Compound & Symmetry & Functional & net spin moment [μB per atom] \\
\hline
hexagonal ReMn$_2$ & #194 & PBE & 0.00 \\
orthorhombic BaPd$_3$Zn$_5$ & #63 & r2SCAN+rVV10 & 0.00 \\